Computed values

WC predicts that Y2Se3 (yttrium(III) selenide) in C2/m (remark: doubtful) has an electron effective mass of 0.38 m_e.